Calculated properties

[GLLB-SC] rhombohedral Al2ScGaO6 (R3), -1.5% biaxial strain in the (0001) plane: electron effective mass m* = 0.49 m_e
[GGA-PBE] ZnSiO3 (R32): electron effective mass m* = 0.30 m_e
[GGA-PBE] Ta2NbVO10 (Pm) (remark: doubtful): electron effective mass m* = 2.04 m_e
[GGA-PBEsol] orthorhombic HfSi2O6 (C222): electron effective mass m* = 0.57 m_e
[TPSS] rhombohedral Al3YO6 (R3): electron effective mass m* = 0.44 m_e
[GGA-PBE] tetragonal BST50 (P4/mmm): electron effective mass m* = 0.58 m_e
[GGA-PBEsol] monoclinic TiGe3O8 (C2/m), -1% biaxial strain in the (010) plane: electron effective mass m* = 1.25 m_e
[PBEsol+D3] wurtzite-derived zinc silicon nitride: electron effective mass m* = 0.32 m_e
[r²SCAN] hexagonal AlCsSiO4 (P6_3): electron effective mass m* = 0.44 m_e
[r²SCAN] hexagonal WSSe (P-6m2), +1% biaxial strain in the (0001) plane: electron effective mass m* = 0.43 m_e
[GGA-PBEsol] rhombohedral Pb4S2SeTe (R3m) (remark: doubtful): electron effective mass m* = 0.14 m_e
[GLLB-SC] HfZrO4 (P-4m2), +3.38% shear strain between [110] and [001]: electron effective mass m* = 1.16 m_e
[GGA-PBEsol] trigonal GeSi3O8 (P3), at 1.5 GPa: electron effective mass m* = 0.61 m_e
[r²SCAN] tetragonal Pb3STe2 (I4/mmm), +1.6% biaxial strain in the (001) plane, other dimensions held: electron effective mass m* = 0.21 m_e
[LDA] monoclinic Sr4ICl7 (Pm): electron effective mass m* = 0.56 m_e
[r²SCAN] hexagonal ZrSiC2 (P6_3mc): electron effective mass m* = 0.51 m_e
[SCAN] chalcopyrite magnesium silicon phosphide (I-42d), +0.8% uniaxial strain along [001]: electron effective mass m* = 0.35 m_e
[WC] cubic perovskite TlGeI3 (remark: doubtful: the gap is so narrow that the bands may be inverted): electron effective mass m* = 0.06 m_e
[GGA-PBE] tetragonal Ag2K2SeTe (P4mm): electron effective mass m* = 0.14 m_e
[PBE+D3(BJ)] monoclinic ZnCdCl2Br2 (Cm): electron effective mass m* = 0.31 m_e
[vdW-DF-C09] orthorhombic MoWO6 (Cmm2), +2% uniaxial strain along [100] (remark: doubtful): electron effective mass m* = 0.47 m_e
[GGA-PBEsol] monoclinic ZnMgO2 (Cm), +2.4% uniaxial strain along [010]: electron effective mass m* = 0.26 m_e
[GGA-PBEsol] monoclinic zirconium germanate (P2_1/c): electron effective mass m* = 0.48 m_e
[GGA-PBEsol] alpha-quartz silica (P3_221), -2.4% biaxial strain in the (0001) plane: electron effective mass m* = 0.49 m_e; vs measured: SiO2 (amorphous): electron mass = 0.5 m_e (film, tunnelling effective mass, thermally grown thin oxide, Fowler-Nordheim tunnelling)